First-principles data

MACE-MPA-0 (machine-learned potential) predicts that Au₂Cd₂La (I4/mmm, #139) (using the LaAu₂Zn₂ cell parameters) has an elastic constant C11 of 128.1 GPa, an elastic constant C12 of 140.4 GPa, an elastic constant C13 of 141.2 GPa, an elastic constant C33 of 202.8 GPa and an elastic constant C44 of 31.12 GPa.

DFT (PBEsol) gives LaOH (R-3m) a volume of 15.2 Å³ per atom.

WC gives Ge₄Ni (P3₁21, #152) ((0001) biaxial strain, ε∥ = +2%, ε⊥ = 0) a density of states within about 0.4 eV of the Fermi level of 0.392 states/eV per atom.

r2SCAN meta-GGA gives Ag₂GeS₃SeSr (P2, #3) a volume of 23.4 Å³ per atom.